Computed values

According to DFT (r2SCAN), Co3AuSb12 [R-3, No. 148] has a unit-cell parameter a of 13.10 Å and a c-axis lattice parameter of 7.940 Å.

At the DFT (r2SCAN) level, Ni6Sb [P4/mmm, No. 123] shows a unit-cell parameter a of 3.496 Å and a c-axis lattice parameter of 7.221 Å.

According to DFT (PBEsol), a sodium-on-zinc substitution in CuZn [R-3m, No. 166] (+1.5% (111) epitaxial strain, dopant fraction 1/16) has a unit-cell parameter a of 4.182 Å, a c-axis lattice parameter of 5.050 Å, a mean dopant–neighbour distance over the 8 closest atoms of 2.652 Å and a change in cell volume per atom of 0.910 %.

At the DFT (r2SCAN) level, Co substituting for Cr (next to 2 Cr and 6 V) in V3Cr3Mn2 [Pmmm] (1 in 12) (remark: doubtful: the cells may be in different spin or electronic states, so their differences needn't come from the stated change) shows a unit-cell parameter a of 4.164 Å, a unit-cell edge length b of 4.182 Å, a c-axis lattice parameter of 5.929 Å, a mean dopant–neighbour distance over the 8 closest atoms of 2.540 Å and a change in cell volume per atom of 10.54 %.